Calculated properties

Crystal, Space group, System, Theory, Calculated energy band gap [eV], experiment
zircon-type BiO4V, -, "(001) biaxial strain, ε = +0.75%", HISS, 4.46, -
beta-OPb, Pbcm, "(100) biaxial strain, ε = +0.5%", MS-B86bl, 2.14, "unstrained OPb (massicot (β), Pbcm): band gap 2.8 eV (approximate value)"
BaTiNb2O8, C2/m, -, DFT-HSE06, 4.58, -
Cs2SrCdCl6, Fm-3m, -, DFT-HSE06, 5.56, -
intermetallic RbKAuBi, P21/m, -, r2SCAN+D4, 1.21, -
barium lead titanium oxide (BaPbTi3O8), Cm, -, rSCAN, 2.66, -
BaTiF6, Fm-3m, -, HSEsol, 7.38, -
Mo3Se2Te6Zr, P3m1, -, DFT-HSE06, 0.00, -